Calculations on an In atom (bonded to 6 O; 3.23 Å from the defect) at an O vacancy holding one H (charge -1; as H on metal; the missing O was bonded to 2 Ga and 1 Zn; nearest metals In at 2.0 Å, In at 2.1 Å, In at 2.4 Å, Ga at 2.8 Å and Ga at 3.5 Å) in amorphous InGaZnO4 with r2SCAN meta-GGA (remark: not checked against measurements; a learned potential made the glass; it may ionize in a larger cell; metals trap two of the electrons, and in HSE06 such forms are almost never as stable as charge +1; without the cell's charged background, about 0.2 eV higher per unit of positive charge; with the core hole its sign may differ) yield an initial-state ΔBE(In 1s) vs. the In mean in the defect-free film of -0.41 eV and a ΔE$_{B}$(In 1s, initial state) with respect to the same site in the defect-free cell of -0.20 eV.
With r2SCAN meta-GGA, we obtain for an In atom (bonded to 5 O; 2.23 Å from the defect) at an O vacancy (charge +2; the missing O was bonded to 3 In; nearest metals In at 2.2 Å, In at 2.2 Å, In at 2.7 Å, In at 3.4 Å and In at 3.6 Å) in amorphous mixed oxide of indium, gallium and zinc in the atomic proportions 3:1:1 (remark: not checked against measurements; a learned potential made the glass; includes a lasting rearrangement of the glass; without the cell's charged background, about 0.2 eV higher per unit of positive charge; with the core hole its sign may differ) an initial-state ΔBE(In 1s) vs. the In mean in the defect-free film of 0.14 eV and a ΔE$_{B}$(In 1s, initial state) with respect to the same site in the defect-free cell of 0.12 eV.
Calculations on an In atom (bonded to 5 O; 2.67 Å from the defect) at interstitial H (charge +1; as a hydroxyl; nearest metals In at 2.6 Å, In at 2.7 Å, In at 2.8 Å, Ga at 2.8 Å and In at 2.9 Å) in amorphous In-Ga-Zn oxide (In:Ga:Zn = 3:1:2) with r2SCAN meta-GGA (remark: not checked against measurements; a learned potential made the glass; without the cell's charged background, about 0.2 eV higher per unit of positive charge; with the core hole its sign may differ) yield an initial-state ΔBE(In 1s) vs. the In mean in the defect-free film of 0.25 eV and a ΔE$_{B}$(In 1s, initial state) with respect to the same site in the defect-free cell of 0.25 eV.
With r2SCAN meta-GGA, we obtain for an In atom (with a share of the trapped electrons; neighbours O at 2.11, 2.19, 2.34 and 2.43 Å; H at 2.22 Å; nearest metal Ga at 2.60 Å; 2.13 Å from the defect) at an O vacancy holding one H (charge -1; as H on metal; the missing O was bonded to 1 In, 1 Ga and 1 Zn; nearest metals Ga at 1.7 Å, In at 2.1 Å, Zn at 2.5 Å, Ga at 2.9 Å and Ga at 3.1 Å) in amorphous mixed oxide of indium, gallium and zinc in the atomic proportions 1:2:1 (remark: not checked against measurements; a learned potential made the glass; it may ionize in a larger cell; metals trap two of the electrons, and in HSE06 such forms are almost never as stable as charge +1; without the cell's charged background, about 0.2 eV higher per unit of positive charge; with the core hole its sign may differ) an initial-state ΔBE(In 1s) vs. the In mean in the defect-free film of -0.01 eV and a ΔE$_{B}$(In 1s, initial state) with respect to the same site in the defect-free cell of 0.02 eV.